Formula & Symmetry & Theory & Result \\
\hline
Sr$_3$Ba$_4$ & P6/mmm, hexagonal & DFT (r2SCAN) & plasma frequency ω$_p$ 1.33 eV; rms Fermi velocity ⟨v_F²⟩^(1/2) 2.21 ×10⁵ m/s; ρλ 70.2 ×10⁻¹⁶ Ω m²; lowest Drude plasma frequency 1.15 eV; ω$_p$,max 1.62 eV; electrical resistivity times electron mean free path (ρ·λ) for transport along the best axis 48.1 ×10⁻¹⁶ Ω m² \\
Sn$_4$FeY$_2$ & Amm2, orthorhombic & DFT (r2SCAN) & plasma frequency ω$_p$ 2.14 eV; rms Fermi velocity ⟨v_F²⟩^(1/2) 3.18 ×10⁵ m/s; ρλ 36.6 ×10⁻¹⁶ Ω m²; lowest Drude plasma frequency 1.32 eV; ω$_p$,max 3.00 eV; electrical resistivity times electron mean free path (ρ·λ) for transport along the best axis 19.7 ×10⁻¹⁶ Ω m² \\
Pd7P3 & R-3 & DFT (r2SCAN) & plasma frequency ω$_p$ 2.91 eV; rms Fermi velocity ⟨v_F²⟩^(1/2) 3.70 ×10⁵ m/s; ρλ 23.2 ×10⁻¹⁶ Ω m²; lowest Drude plasma frequency 2.87 eV; ω$_p$,max 3.00 eV; electrical resistivity times electron mean free path (ρ·λ) for transport along the best axis 21.9 ×10⁻¹⁶ Ω m² \\
AlPt$_8$La$_3$ & R3m, rhombohedral & DFT (r2SCAN) & plasma frequency ω$_p$ 2.95 eV; rms Fermi velocity ⟨v_F²⟩^(1/2) 3.20 ×10⁵ m/s; ρλ 19.8 ×10⁻¹⁶ Ω m²; lowest Drude plasma frequency 2.80 eV; ω$_p$,max 3.03 eV; electrical resistivity times electron mean free path (ρ·λ) for transport along the best axis 18.5 ×10⁻¹⁶ Ω m² \\
Ni$_3$Mg$_2$Ge & R-3m, rhombohedral & DFT (r2SCAN) & plasma frequency ω$_p$ 3.88 eV; rms Fermi velocity ⟨v_F²⟩^(1/2) 4.54 ×10⁵ m/s; ρλ 16.2 ×10⁻¹⁶ Ω m²; lowest Drude plasma frequency 2.88 eV; ω$_p$,max 5.36 eV; electrical resistivity times electron mean free path (ρ·λ) for transport along the best axis 9.41 ×10⁻¹⁶ Ω m² \\
Rh$_6$La$_2$Sb & C2/m, monoclinic & DFT (r2SCAN) & plasma frequency ω$_p$ 3.16 eV; rms Fermi velocity ⟨v_F²⟩^(1/2) 2.78 ×10⁵ m/s; ρλ 15.4 ×10⁻¹⁶ Ω m²; lowest Drude plasma frequency 1.96 eV; ω$_p$,max 3.76 eV; electrical resistivity times electron mean free path (ρ·λ) for transport along the best axis 11.1 ×10⁻¹⁶ Ω m² \\
Fe$_2$Sc$_2$B$_2$C & C2/m, monoclinic & DFT (r2SCAN) & plasma frequency ω$_p$ 3.07 eV; rms Fermi velocity ⟨v_F²⟩^(1/2) 3.33 ×10⁵ m/s; ρλ 18.5 ×10⁻¹⁶ Ω m²; lowest Drude plasma frequency 1.48 eV; ω$_p$,max 4.29 eV; electrical resistivity times electron mean free path (ρ·λ) for transport along the best axis 10.4 ×10⁻¹⁶ Ω m² \\
Au$_5$RhCa$_6$ & Immm, orthorhombic & DFT (r2SCAN) & plasma frequency ω$_p$ 5.45 eV; rms Fermi velocity ⟨v_F²⟩^(1/2) 6.53 ×10⁵ m/s; ρλ 11.9 ×10⁻¹⁶ Ω m²; lowest Drude plasma frequency 5.34 eV; ω$_p$,max 5.64 eV; electrical resistivity times electron mean free path (ρ·λ) for transport along the best axis 11.2 ×10⁻¹⁶ Ω m² \\
TiIrCuZn & I-4m2 & DFT (r2SCAN) & plasma frequency ω$_p$ 2.77 eV; rms Fermi velocity ⟨v_F²⟩^(1/2) 3.05 ×10⁵ m/s; ρλ 21.8 ×10⁻¹⁶ Ω m²; lowest Drude plasma frequency 2.51 eV; ω$_p$,max 2.89 eV; electrical resistivity times electron mean free path (ρ·λ) for transport along the best axis 21.6 ×10⁻¹⁶ Ω m² \\
Lu5Ni2In4 & Pbam & DFT (r2SCAN) & plasma frequency ω$_p$ 3.23 eV; rms Fermi velocity ⟨v_F²⟩^(1/2) 4.08 ×10⁵ m/s; ρλ 21.1 ×10⁻¹⁶ Ω m²; lowest Drude plasma frequency 1.89 eV; ω$_p$,max 4.51 eV; electrical resistivity times electron mean free path (ρ·λ) for transport along the best axis 12.3 ×10⁻¹⁶ Ω m² \\
ZnAg$_2$Ca$_3$ & Cmmm, orthorhombic & DFT (r2SCAN) & plasma frequency ω$_p$ 5.82 eV; rms Fermi velocity ⟨v_F²⟩^(1/2) 6.48 ×10⁵ m/s; ρλ 10.5 ×10⁻¹⁶ Ω m²; lowest Drude plasma frequency 5.60 eV; ω$_p$,max 6.08 eV; electrical resistivity times electron mean free path (ρ·λ) for transport along the best axis 9.94 ×10⁻¹⁶ Ω m² \\
ZnCaSrGe & F-43m, cubic & DFT (r2SCAN) & plasma frequency ω$_p$ 0.81 eV; rms Fermi velocity ⟨v_F²⟩^(1/2) 3.76 ×10⁵ m/s; ρλ 325 ×10⁻¹⁶ Ω m² \\